{"formula": "LiAlO2", "sg": "I41/amd", "case": "Zn substituting for Al, 1 in 10", "xc": "PBEsol", "substitution energy [eV]": 6.09}
{"formula": "Rh4PdAl5", "sg": "P4/mmm", "xc": "SG4", "density of electronic states g(E) within roughly 0.2 eV on either side of the Fermi level [states/eV per atom]": 0.264}
{"formula": "(101) Al3 Fe1 Mn2 surface", "sg": "P4/mmm", "case": "thickness t = 10.8 Å", "xc": "PBEsol", "net spin moment [μ_B/atom]": 0.91}
{"formula": "Cd3Zn3TeS3Se2", "sg": "Cm", "case": "neutral Se interstitial, 36-atom cell, from the pure elements", "xc": "HSE06", "remark": "doubtful: it includes the strain energy of another functional's geometry", "defect formation enthalpy ΔHf [eV]": 1.83}
{"formula": "Hf1 O7 Si2 Sn1", "sg": "C2", "case": "Ge_Si, with 25% germanium", "xc": "evGW0@r2SCAN", "remark": "doubtful: the cells may differ in a second way, such as a distortion that only some of them made, so their differences needn't come from the stated change", "calculated width of the largest electronic gap close to EF [eV]": 5.014, "calculated E_gap (HOMO-LUMO) [eV]": 5.014}
{"formula": "Ag3 Ca1 In1", "sg": "I4mm", "xc": "N12", "remark": "doubtful: it includes the strain energy of another functional's geometry", "formation energy [eV/atom]": -0.08}
{"formula": "Br6 Co1 Mg2", "sg": "P3̄1m", "case": "2D sheet, 2-layer stack", "xc": "r2SCAN+rVV10", "CBM depth below vacuum [eV]": 5.29}
{"formula": "Al3 As3 Ga1 P1", "sg": "Amm2", "case": "neutral V_Al (next to 3 As and 1 P), periodic cell with 64 atoms", "xc": "r2SCAN", "average nearest-neighbor outward relaxation at the defect site [angstrom]": -0.123, "max. displacement of host atoms [angstrom]": 0.168}
{"formula": "(100) Cs1 O4 Os1 Rb1 surface", "sg": "I4̄", "case": "thickness t = 6.6 Å", "xc": "PBEsol", "ionization energy [eV]": 3.67}
{"formula": "Ag1 C1 Ru1 Y2", "sg": "P4/mmm", "case": "La_Y, 1 out of 12", "xc": "HSE06", "density of electronic states g(E) within roughly 0.4 eV on either side of the Fermi level [states/eV per atom]": 0.372}
{"formula": "Ag2 Al2 Ba2 Ga1 Sn3", "sg": "C2", "xc": "SevenNet-l3i5 (machine-learned potential)", "volume per atom [Å3/atom]": 26.7}
{"formula": "Cu1 Mg1 P2 Y1", "sg": "P3m1", "xc": "r2SCAN+D3(BJ)", "electron band mass [m_e]": 0.48}
{"formula": "I10 Ni1 Y6", "sg": "P1̄", "case": "Hf_Y (site 1 of 3), 1 out of 12", "xc": "HSE06", "substitution energy [eV]": 2.39}
{"formula": "P6 Sc5 Y1", "sg": "C2/m", "xc": "PET-MAD-S 1.6 (machine-learned potential)", "remark": "without LO-TO splitting", "ω_max(Γ) [1/cm]": 336}
{"formula": "Ge4 Ni1 Pt5", "sg": "Amm2", "xc": "r2SCAN+SOC", "density of electronic states g(E) within roughly 0.4 eV on either side of the Fermi level [states/eV per atom]": 0.405}
{"formula": "MnCo5Al4", "sg": "P4/mmm", "case": "neutral C interstitial, 40-atom cell", "xc": "PBEsol", "remark": "doubtful", "spin polarization near EF [%]": 17.97}